Q: What does r2SCAN give for SrCaZr2O6 (space group P4/mmm)?
A: The computed smallest valence-to-conduction band gap at the same k-point is 4.196 eV.